Calculated properties

Q: What does DD-PBE0 on HSE06 geometries give for C on Si's site next to N on O's site in alpha-quartz SiO2 (P3221) (charge 0, spin 1/2, about C1 symmetry, nucleus: O with 1 C at 1.39 Å and 1 Si at 1.64 Å, 2.26 Å from the atom with the most spin)?
A: The Fermi contact hyperfine coupling a_iso of ¹⁷O is -33.0 MHz, the ¹⁷O dipolar hyperfine coupling T (A∥ = a_iso + 2T) is -8.57 MHz, the quadrupolar coupling constant χ of oxygen-17 is -10.6 MHz and the N↑ − N↓ in the atom's Voronoi cell is 0.045 electrons.

Task: estimate the hybrid DFT (HSE06) result for an O vacancy in amorphous InGaZnO4 of low density (5.53 g/cm³) (168-atom sample no. 2, Fermi level at the conduction band minimum, against ½O2) (remark: a learned potential made the glass; not checked against measurements).
Answer: formation plus migration energy for long-range diffusion, from the lowest-energy site, charge state +2 4.10 eV